DFT results

formula & case & functional & remark & internuclear distance of the oxygen-gallium bond [Å] & internuclear distance of the oxygen-zinc bond [Å] & internuclear distance of the oxygen-indium bond [Å] & O(surface)-Ga(adsorbate) bond distance [Å] \\
\hline
bare non-crystalline InGaZnO$_{4}$ & surface O atom (bonded to Ga, Zn and In, and to Ga of the adsorbate; 1.7 Å below the adsorbate-free surface's top heavy atom) beside intact adsorbed GaCl3, coverage = 0.86/nm2 & r²SCAN+rVV10 & one small patch, and a learned potential made the glass; partly dissociated, with a bond stretched by over 18% & 1.91 & 2.04 & 2.38 & 1.97 \\